DFT results

(101) TbTi2Ga4 surface (I4/mmm, No. 139), thickness t = 4.2 Å by PET-OMat-S (machine-learned potential) → γ_surf 1.3 J/m2
Mg2Ga (P-62m), (10-10) surface, 20.1 Å film by r2SCAN meta-GGA → γ_surf 0.8 J/m2